Computed values

With PBEsol, we obtain for Ti2IrNiSi2 (Pmn2_1, orthorhombic) (-3% biaxial strain in the (100) plane) a volume per atom of 13 Å³ per atom.
Calculations on RbMg2AsSe (I-4m2, tetragonal) (-1.5% biaxial strain in the (001) plane, other dimensions held) with HSE06 yield a theoretical energy gap of 1.4 eV.